When pyrophanite (MnTiO$_3$) is calculated with PBE, the ω$_{max}$(Γ) with LO-TO splitting is 655 cm⁻¹.

We ran HSE06, corrected for spin-orbit coupling on half-Heusler ZrCoSb and found that its theoretical E$_g$ is 1.6 eV.